Simulation summary

amorphous SiO2 with 4.1 OH/nm², reaction [C2H3O2]* + WCl5 → Cl* + [C2H3O2]WCl4 at a full inhibitor layer of acetic acid (bound by AcOH + OH* → C2H3O2* + H2O; 3.4 per nm²), 1.45 nm² slab cell, gas phase at 10 Pa
functional: transition-state theory on optB88-vdW//r2SCAN+rVV10
remark: not checked against measurements; one patch of a glass that a learned potential made; the slab has a lower form; with estimated vibrations
Arrhenius activation energy of desorption of the gaseous product (400 °C): 1.04 eV
log10 of the rate constant of desorption of the gaseous product in s⁻¹ (400 °C): 10.3